Compound; Symmetry; Theory; Energy of formation [eV/atom]
NiPd2Sn4; #12; r²SCAN; -0.3